Relaxed structures from a DFT study of the reaction Mo(PF3)6* → Mo(PF3)5* + PF3* on Si-terminated tetragonal MoSi2(112) precovered with 1.8 PF3 per nm²

They can include metastable forms and reference structures, such as a clean host or a free molecule. Learned potentials proposed many of the starting structures, and made any amorphous part.

A slab (F9Mo32P3Si80), relaxed in rev-vdW-DF2 with the first 64 atoms held:
124
Lattice="12.8556 0 0 -0.0108 12.8556 0 0 0 30" pbc="T T F"
Si 0.033 0.033 6
Si 6.461 0.033 6
Si 3.244 3.247 6
Si 9.672 3.247 6
Si 0.028 6.461 6
Si 6.456 6.461 6
Si 3.239 9.675 6
Si 9.667 9.675 6
Si 4.03 0.817 6.673
Si 10.458 0.817 6.673
Si 0.814 4.031 6.673
Si 7.242 4.031 6.673
Si 4.025 7.245 6.673
Si 10.453 7.245 6.673
Si 0.808 10.459 6.673
Si 7.236 10.459 6.673
Mo 1.63 1.631 7.321
Mo 8.058 1.631 7.321
Mo 4.841 4.845 7.321
Mo 11.269 4.845 7.321
Mo 1.624 8.059 7.321
Mo 8.052 8.059 7.321
Mo 4.836 11.273 7.321
Mo 11.263 11.273 7.321
Si 5.657 2.445 7.968
Si 12.085 2.445 7.968
Si 2.44 5.659 7.968
Si 8.868 5.659 7.968
Si 5.652 8.873 7.968
Si 12.079 8.873 7.968
Si 2.435 12.087 7.968
Si 8.863 12.087 7.968
Si 0.015 0.015 8.641
Si 6.443 0.015 8.641
Si 3.226 3.229 8.641
Si 9.654 3.229 8.641
Si 0.01 6.443 8.641
Si 6.438 6.443 8.641
Si 3.221 9.657 8.641
Si 9.649 9.657 8.641
Mo 4.042 0.829 9.289
Mo 10.47 0.829 9.289
Mo 0.826 4.043 9.289
Mo 7.253 4.043 9.289
Mo 4.037 7.257 9.289
Mo 10.465 7.257 9.289
Mo 0.82 10.471 9.289
Mo 7.248 10.471 9.289
Si 1.642 1.643 9.937
Si 8.069 1.643 9.937
Si 4.853 4.857 9.937
Si 11.281 4.857 9.937
Si 1.636 8.071 9.937
Si 8.064 8.071 9.937
Si 4.847 11.285 9.937
Si 11.275 11.285 9.937
Si 5.639 2.427 10.609
Si 12.066 2.427 10.609
Si 2.422 5.641 10.609
Si 8.85 5.641 10.609
Si 5.633 8.855 10.609
Si 12.061 8.855 10.609
Si 2.417 12.069 10.609
Si 8.845 12.069 10.609
Mo 0.04 0.03 11.263
Mo 6.441 0.021 11.261
Mo 3.237 3.23 11.259
Mo 9.675 3.243 11.254
Mo 6.454 6.45 11.259
Mo 0.016 6.467 11.298
Mo 9.682 9.649 11.303
Mo 3.198 9.681 11.362
Si 7.238 10.452 11.812
Si 0.722 10.551 11.796
Si 4.04 0.832 11.908
Si 10.466 0.805 11.865
Si 0.825 4.016 11.88
Si 7.252 4.027 11.862
Si 4.053 7.236 11.889
Si 10.418 7.25 11.86
Si 11.289 4.769 12.632
Si 1.666 7.897 12.576
Si 1.638 1.628 12.722
Si 8.079 1.639 12.72
Si 4.878 4.83 12.693
Si 8.066 8.017 12.702
Si 4.87 11.304 12.676
Si 11.267 11.29 12.807
Mo 5.65 2.429 13.133
Mo 12.04 2.404 13.165
Mo 2.419 5.578 13.174
Mo 8.813 5.586 13.154
Mo 5.66 8.816 13.161
Mo 8.826 12.068 13.153
Mo 11.981 8.791 13.349
Mo 2.407 12.074 13.321
Si 12.824 0.02 13.847
Si 3.288 3.195 13.849
Si 9.663 3.217 13.848
Si 9.608 9.701 13.848
Si 0.143 6.359 13.898
Si 6.521 6.425 13.867
Si 6.482 12.841 13.861
Si 3.558 9.71 14.026
Si 1.29 9.847 13.973
Si 10.673 6.638 14.286
Si 7.296 10.31 14.327
Si 10.352 0.811 14.39
Si 0.954 3.713 14.41
Si 7.258 3.87 14.41
Si 4.211 6.862 14.392
Si 4.245 0.833 14.459
P 11.842 9.092 15.683
P 2.371 12.233 15.71
F 11.616 10.523 16.319
F 1.957 0.694 16.487
F 1.329 11.286 16.482
F 10.731 8.36 16.579
F 0.204 8.645 16.606
F 3.589 11.789 16.642
P 7.607 10.179 16.652
F 7.627 8.712 17.198
F 8.812 10.795 17.444
F 6.416 10.759 17.492
